Simulation summary

* reaction of NH3 with Si(OSiH3)2(OH)–OSiH3 (model compound for SiO2) that cleaves the Si–O linkage in aqueous solution, associative pathway, 3 additional explicit waters, etchant concentration 1 mol/L: PBE0-D3(BJ)/SMD//B3LYP-D4 (remark: this method missed its lab check; the change with temperature is unreliable) log10 of the Eyring rate per bond in s⁻¹ (80 °C, 1 mol/L of etchant) -5.9
* reduced-density amorphous InGaZnO4 (ρ = 4.75 g cm⁻³), O atom (neighbours Ga at 1.86 Å (which has 4 O), Zn at 1.96 Å (4 O), In at 2.10 Å (4 O); 3.12 Å from the defect) at an O vacancy (charge +1; the missing O was bonded to 2 In and 1 Ga; nearest metals Ga at 1.9 Å, In at 2.0 Å, In at 2.5 Å, Ga at 3.3 Å and In at 3.7 Å): LAK on r2SCAN geometries (remark: a learned potential made the glass; this form is never the stable one in HSE06) net s spin on the atom (in its PAW sphere) 0.005 electrons, net p spin on the atom (in its PAW sphere) 0.056 electrons
* Ti2AlC (P63/mmc), Si on Al's site: PBEsol on r2SCAN geometries (remark: not checked against measurements) solution energy (against bulk Si and bulk Al) -0.50 eV
* gas-phase transition state en route from RuOF4 and CH3OH to the addition product Ru(CH3O)(OH)F4, along the triplet reaction coordinate: ωB97X-D3(BJ) (remark: spin-contaminated) H-O distance (breaking bond) 1.30 Å, H-O Mayer bond order (breaking bond) 0.35, Ru-O distance (forming bond) 1.96 Å, Ru-O Mayer bond order (forming bond) 0.73, H-O distance (forming bond) 1.17 Å, H-O Mayer bond order (forming bond) 0.57